First-principles data

Compound	Symmetry	Functional	Remark	Result
GaNi2Al	Fm-3m	PET-OMat-S (machine-learned potential)	-	shear modulus (Hill average) 56.71 GPa; Young's modulus (Hill average) 151.7 GPa; elastic constant C11 186.0 GPa; elastic constant C12 140.9 GPa; elastic constant C44 103.2 GPa; Poisson's ratio (Hill average) 0.338
Sn3Se2Te	Immm	WC	-	shear modulus (Hill average) 26.96 GPa; Young's modulus (Hill average) 68.89 GPa; Poisson's ratio (Hill average) 0.278; longitudinal speed of sound in a polycrystal 3.763 km/s; transverse speed of sound in a polycrystal 2.088 km/s; elastic Debye temperature 226.1 K
tetragonal Sc₂AlN₃	I4̄m2	MACE-MPA-0 (machine-learned potential)	doubtful: it relaxed to a cell whose proportions differ from the given one's by over 8%	shear modulus (Hill average) 55.30 GPa; Young's modulus (Hill average) 148.4 GPa; elastic constant C11 288.7 GPa; elastic constant C12 121.6 GPa; elastic constant C13 141.1 GPa; elastic constant C33 143.1 GPa
rhombohedral PbSb₂S₂Te₂	R3̄m	rVV10	-	shear modulus (Hill average) 21.95 GPa; Young's modulus (Hill average) 55.36 GPa; elastic constant C11 81.81 GPa; elastic constant C12 23.13 GPa; elastic constant C13 25.36 GPa; elastic constant C33 46.88 GPa